gaseous Sn(OH)(iPr-amd), name: (N,N'-diisopropylacetamidinato)(hydroxo)tin / binary-encounter-Bethe (BEB) theory on G0W0 levels//ωB97X-D3(BJ) (remark: not checked against measurements) / total electron ionization cross section at 70 eV: 33.3 Å² / total electron ionization cross section at 100 eV: 32.3 Å² / total electron ionization cross section at 200 eV: 25.5 Å² / total electron ionization cross section at 500 eV: 14.9 Å² / total electron ionization cross section at 1000 eV: 9.00 Å²
gaseous GeMe(OMe)2, name: dimethoxo(methyl)germanium / binary-encounter-Bethe (BEB) theory on G0W0 levels//ωB97X-D3(BJ) (remark: not checked against measurements) / total electron ionization cross section at 70 eV: 16.4 Å² / total electron ionization cross section at 100 eV: 16.1 Å² / total electron ionization cross section at 200 eV: 12.9 Å² / total electron ionization cross section at 500 eV: 7.60 Å² / total electron ionization cross section at 1000 eV: 4.62 Å²
gaseous GeH3(NHtBu), name: (tert-butylamino)germane / binary-encounter-Bethe (BEB) theory on G0W0 levels//ωB97X-D3(BJ) (remark: not checked against measurements) / total electron ionization cross section at 70 eV: 18.9 Å² / total electron ionization cross section at 100 eV: 18.2 Å² / total electron ionization cross section at 200 eV: 14.2 Å² / total electron ionization cross section at 500 eV: 8.16 Å² / total electron ionization cross section at 1000 eV: 4.91 Å²
gaseous VO(OH)2, name: dihydroxooxovanadium / binary-encounter-Bethe (BEB) theory on G0W0 levels//ωB97X-D3(BJ) (remark: not checked against measurements) / total electron ionization cross section at 70 eV: 8.95 Å² / total electron ionization cross section at 100 eV: 9.21 Å² / total electron ionization cross section at 200 eV: 8.00 Å² / total electron ionization cross section at 500 eV: 5.07 Å² / total electron ionization cross section at 1000 eV: 3.18 Å²
gaseous IrH, name: iridium monohydride / binary-encounter-Bethe (BEB) theory on G0W0 levels//ωB97X-D3(BJ) (remark: not checked against measurements) / total electron ionization cross section at 70 eV: 8.64 Å² / total electron ionization cross section at 100 eV: 8.21 Å² / total electron ionization cross section at 200 eV: 6.41 Å² / total electron ionization cross section at 500 eV: 3.75 Å² / total electron ionization cross section at 1000 eV: 2.27 Å²
gaseous MoO2H, name: hydridodioxomolybdenum / binary-encounter-Bethe (BEB) theory on G0W0 levels//ωB97X-D3(BJ) (remark: not checked against measurements) / total electron ionization cross section at 70 eV: 8.23 Å² / total electron ionization cross section at 100 eV: 8.28 Å² / total electron ionization cross section at 200 eV: 6.96 Å² / total electron ionization cross section at 500 eV: 4.29 Å² / total electron ionization cross section at 1000 eV: 2.65 Å²
gaseous WOI, name: iodooxotungsten / binary-encounter-Bethe (BEB) theory on G0W0 levels//ωB97X-D3(BJ) (remark: not checked against measurements) / total electron ionization cross section at 70 eV: 12.2 Å² / total electron ionization cross section at 100 eV: 11.5 Å² / total electron ionization cross section at 200 eV: 8.91 Å² / total electron ionization cross section at 500 eV: 5.15 Å² / total electron ionization cross section at 1000 eV: 3.11 Å²
gaseous MnS, name: manganese monosulfide / binary-encounter-Bethe (BEB) theory on G0W0 levels//ωB97X-D3(BJ) (remark: not checked against measurements) / total electron ionization cross section at 70 eV: 9.26 Å² / total electron ionization cross section at 100 eV: 8.74 Å² / total electron ionization cross section at 200 eV: 6.83 Å² / total electron ionization cross section at 500 eV: 4.06 Å² / total electron ionization cross section at 1000 eV: 2.49 Å²
gaseous Si(vinyl)Cl, name: chloro(vinyl)silicon / binary-encounter-Bethe (BEB) theory on G0W0 levels//ωB97X-D3(BJ) (remark: not checked against measurements) / total electron ionization cross section at 70 eV: 12.2 Å² / total electron ionization cross section at 100 eV: 11.6 Å² / total electron ionization cross section at 200 eV: 8.77 Å² / total electron ionization cross section at 500 eV: 4.96 Å² / total electron ionization cross section at 1000 eV: 2.96 Å²
gaseous Hf(CF3)(NMe2)3, name: tris(dimethylamido)(trifluoromethyl)hafnium / binary-encounter-Bethe (BEB) theory on G0W0 levels//ωB97X-D3(BJ) (remark: not checked against measurements) / total electron ionization cross section at 70 eV: 34.8 Å² / total electron ionization cross section at 100 eV: 34.5 Å² / total electron ionization cross section at 200 eV: 28.3 Å² / total electron ionization cross section at 500 eV: 17.0 Å² / total electron ionization cross section at 1000 eV: 10.4 Å²
gaseous SeHBr, name: bromohydridoselenium / binary-encounter-Bethe (BEB) theory on G0W0 levels//ωB97X-D3(BJ) (remark: not checked against measurements) / total electron ionization cross section at 70 eV: 9.12 Å² / total electron ionization cross section at 100 eV: 8.42 Å² / total electron ionization cross section at 200 eV: 6.18 Å² / total electron ionization cross section at 500 eV: 3.41 Å² / total electron ionization cross section at 1000 eV: 2.01 Å²
gaseous InH2Ph, name: dihydrido(phenyl)indium / binary-encounter-Bethe (BEB) theory on G0W0 levels//ωB97X-D3(BJ) (remark: not checked against measurements) / total electron ionization cross section at 70 eV: 19.4 Å² / total electron ionization cross section at 100 eV: 18.8 Å² / total electron ionization cross section at 200 eV: 14.9 Å² / total electron ionization cross section at 500 eV: 8.85 Å² / total electron ionization cross section at 1000 eV: 5.41 Å²
gaseous PbS, name: lead monosulfide / binary-encounter-Bethe (BEB) theory on G0W0 levels//ωB97X-D3(BJ) (remark: not checked against measurements; too low, as an outer core shell is left out) / total electron ionization cross section at 70 eV: 9.12 Å² / total electron ionization cross section at 100 eV: 8.16 Å² / total electron ionization cross section at 200 eV: 5.75 Å² / total electron ionization cross section at 500 eV: 3.08 Å² / total electron ionization cross section at 1000 eV: 1.80 Å²